Simulation summary

Q: What does RPBE//rev-vdW-DF2 give for the reaction (CH3)3CNH2* → CH3C(CH2)(CH3)NH2* + H* on Rh(111) precovered with 1.9 (MeCp) per nm² (1.57 nm² cell) (remark: the reactant is unbound in this method, so this means little)?
A: The reaction barrier measured from the adsorbed reactant is 1.17 eV.

Task: estimate the optB88-vdW//rev-vdW-DF2 result for the reaction Ni(dmap)2* → Ni(dmap)* + dmap* on Ni/Si-terminated NiSi(111) precovered with 3.9 CH3 per nm² (1.54 nm² cell, dmap: 1-dimethylamino-2-propoxide) (remark: the same calculation in rev-vdW-DF2 missed its lab check on clean surfaces' barriers; a bond is so stretched that an adsorbate may be little more than its pieces; the barrier may be far too high, as the path may not begin at the reactant's lowest pose; the saddle has no imaginary mode on a rigid slab; the layer rearranges into a higher form than its reference, and a lower one may exist; DFT didn't follow the whole path).
Answer: reaction barrier measured from the adsorbed reactant 2.02 eV

Q: What does optB88-vdW//rev-vdW-DF2 give for the reaction Ni(tmeda)Cl2* → Ni(tmeda)Cl* + Cl* on Al/Ni-terminated NiAl(110) precovered with 5.5 C2H5 per nm² (1.64 nm² cell, tmeda: tetramethylethylenediamine) (remark: the same calculation in rev-vdW-DF2 missed its lab check on clean surfaces' barriers; the layer has a lower arrangement that the search missed; the saddle has no imaginary mode on a rigid slab; the layer rearranges into a higher form than its reference, and a lower one may exist; the search may have missed a lower arrangement of the layer)?
A: The reaction barrier measured from the adsorbed reactant is 0.44 eV.

Task: estimate the RPBE//rev-vdW-DF2 result for the reaction Hacac* → acac* + H* on Al/Cu-terminated η2-CuAl(001) (axes b < c < a) (Hacac: acetylacetone (enol), acac: acetylacetonate) (remark: the surface itself rearranges).
Answer: reaction barrier measured from the adsorbed reactant 0.95 eV and saddle-point energy with respect to the gaseous reactant -0.09 eV

Q: What does rev-vdW-DF2 give for the reaction Mo((CH3)3CN)2Cl2* → Mo((CH3)3CN)2Cl* + Cl* on Mo(110) precovered with 2.3 (CH3)3CN per nm² (surface cell area 1.75 nm²) (remark: this method missed its lab check on clean surfaces' barriers; it may split as it lands; the saddle has no imaginary mode on a rigid slab)?
A: The reaction barrier measured from the adsorbed reactant is 0.17 eV.

Q: What does r²SCAN+rVV10//rev-vdW-DF2 give for the reaction Ru(Me-amd)2(CO)2* → Ru(Me-amd)(CO)2* + Me-amd* on Ru(10-15) precovered with 10.6 B per nm² (1.69 nm² cell, Me-amd: N,N'-dimethylacetamidinate) (remark: the same calculation in rev-vdW-DF2 missed its lab check on clean surfaces' barriers; the surface itself rearranges; a bond is so stretched that an adsorbate may be little more than its pieces; the search may have missed a lower arrangement of the layer; only an estimate, as no saddle converged)?
A: The reaction barrier measured from the adsorbed reactant is 0.24 eV.

Task: estimate the optB88-vdW//rev-vdW-DF2 result for the reaction AlH(Cp)* → Al(Cp)* + H* on Al/Ru-terminated RuAl(110) (remark: the same calculation in rev-vdW-DF2 missed its lab check; an adsorbate's ring lies on the surface, and has nearly left its metal; the top lies below the separated reactants or products).
Answer: reaction barrier measured from the adsorbed reactant 0.04 eV

Task: estimate the RPBE//rev-vdW-DF2 result for the reaction AlH3(N(CH3)3)* → AlH2(N(CH3)3)* + H* on Al/Rh-terminated RhAl(110) precovered with 3.0 PF3 per nm² (surface cell area 1.01 nm²).
Answer: reaction barrier measured from the adsorbed reactant 0.07 eV, saddle-point energy with respect to the gaseous reactant -1.65 eV and transition-state destabilisation relative to the clean surface, both energies referenced to the gas (positive = less stable) 0.52 eV

Q: What does optB88-vdW//rev-vdW-DF2 give for the reaction CH3CHCH2* → CH2CHCH2* + H* on Ni-terminated δ-Ni2Si(100) (axes b < a < c) precovered with 13.4 Si per nm² (surface cell area 1.05 nm²) (remark: the same calculation in rev-vdW-DF2 missed its lab check on clean surfaces' barriers; the surface itself rearranges; the barrier may be too high, as the path starts above the reactants' lowest state)?
A: The reaction barrier measured from the adsorbed reactant is 1.52 eV and the reverse reaction barrier with respect to separately adsorbed products is 1.43 eV.

Q: What does RPBE//rev-vdW-DF2 give for CH3CH(CH2)NCHCNC(CH3)CH3(ads) → CH3CH(CH)NCHCNC(CH3)CH3(ads) + H(ads) on CoSi2(110) with mixed Co/Si termination?
A: The reaction barrier measured from the adsorbed reactant is 0.52 eV.

Q: What does r²SCAN+rVV10//rev-vdW-DF2 give for the reaction TaF* → Ta* + F* on Si-terminated TaSi2(10-12) precovered with 2.6 SiCl per nm² (1.53 nm² cell) (remark: the same calculation in rev-vdW-DF2 missed its lab check on clean surfaces' barriers)?
A: The reaction barrier measured from the adsorbed reactant is 1.71 eV, the reverse reaction barrier with respect to separately adsorbed products is 0.20 eV and the transition-state destabilisation relative to the clean surface, both energies referenced to the gas (positive = less stable) is -0.10 eV.

Q: What does RPBE//rev-vdW-DF2 give for the reaction Al(N(CH3)2)(acac)* → Al(N(CH3)2)* + acac* on Al/Cu-terminated θ-CuAl2(101) (acac: acetylacetonate) (remark: DFT didn't follow the whole path)?
A: The reaction barrier measured from the adsorbed reactant is 1.19 eV.

Task: estimate the optB88-vdW//rev-vdW-DF2 result for Hf(NH)F(ads) → HfNF(ads) + H(ads) on HfN(100) with mixed Hf/N termination (remark: the same calculation in rev-vdW-DF2 missed its lab check; the barrier may be too low, as DFT didn't follow the whole path).
Answer: reaction barrier measured from the adsorbed reactant 1.21 eV

Task: estimate the r²SCAN+rVV10//rev-vdW-DF2 result for the reaction SiH3N(CH3)2* → N(CH3)2* + SiH3* on Ru/Si-terminated CsCl-type RuSi(110) precovered with 12.3 F per nm² (surface cell area 0.97 nm²) (remark: the same calculation in rev-vdW-DF2 missed its lab check on clean surfaces' barriers; the surface itself rearranges; the layer rearranges into a lower form than its reference; an adsorbed state may be short-lived; it may split as it lands; the layer has a lower arrangement that the search missed; counts from the reactant's rearranged layer; the top may be too high, as its layer is in a higher form than the reactant's; may include a further rebuilding of the surface; only an estimate, as no saddle converged).
Answer: reaction barrier measured from the adsorbed reactant 6.45 eV

Q: What does optB88-vdW//rev-vdW-DF2 give for the reaction CoCp2* → Co(Cp)* + (Cp)* on Co/Si-terminated CoSi(100) precovered with 10.2 H per nm² (surface cell area 1.56 nm²) (remark: the same calculation in rev-vdW-DF2 missed its lab check on clean surfaces' barriers; includes a transfer of charge that depends on the cell, and is probably overstated; a lower path may have been missed; DFT didn't follow the whole path)?
A: The reaction barrier measured from the adsorbed reactant is 1.34 eV.

Task: estimate the r²SCAN+rVV10//rev-vdW-DF2 result for the reaction MoH* → Mo* + H* on Mo/Si-terminated tetragonal MoSi2(110) (remark: the same calculation in rev-vdW-DF2 missed its lab check; the top lies below the separated reactants or products).
Answer: reaction barrier measured from the adsorbed reactant 0.34 eV